Computed values

formula; symmetry; case; functional; result
RuCo4Ni; Amm2; -; MACE-MPA-0 (machine-learned potential); lowest optical-branch frequency at the BZ center (negative for an imaginary mode) 112.7 cm^-1
Cs2SiH2F4; C2/m; -; PBEsol; static dielectric constant 7
gadolinium tantalum oxide GdTaO4; P2/c; -; HSE06; "calculated maximum gap around the Fermi energy 5.646 eV; calculated occupied-unoccupied gap 5.646 eV; highest spin moment of any atom 6.843 μB"
magnesium mercury sulfide MgHgS2; Cm; (010) face, 7.6 Å thick film; HSE06; EA 3.9 eV